First-principles data

crystal	symmetry	theory	result
triclinic C16H24N6O8	P-1, no. 2	r2SCAN+rVV10 shifted to the HSE06 gap	refractive index in the long-wavelength limit 1.68; high-frequency relative permittivity 2.82; real refractive index (589 nm) 1.71; long-wavelength Δn 0.294; Δn(589 nm) 0.322; Abbe number 36
trigonal Cl9Cs3Mg2Pu	P-3m1, no. 164	r2SCAN+rVV10 shifted to the HSE06 gap	refractive index in the long-wavelength limit 1.79; high-frequency relative permittivity 3.19; real refractive index (589 nm) 1.98; long-wavelength Δn 0.013; Δn(589 nm) 0.139; absorption threshold for vertical transitions at α = 1 μm⁻¹ 1.72 eV
monoclinic K3O6PmSm2	C2/m, no. 12	r2SCAN shifted to the HSE06 gap	refractive index in the long-wavelength limit 1.83; high-frequency relative permittivity 3.35; real refractive index (589 nm) 1.86; long-wavelength Δn 0.087; Δn(589 nm) 0.095; Abbe number 38
monoclinic Ca2Gd2MnNiO8	Cm, no. 8	r2SCAN+U shifted to the HSE06 gap	refractive index in the long-wavelength limit 2.19; high-frequency relative permittivity 4.81; real refractive index (589 nm) 2.31; long-wavelength Δn 0.086; Δn(589 nm) 0.153; Abbe number 11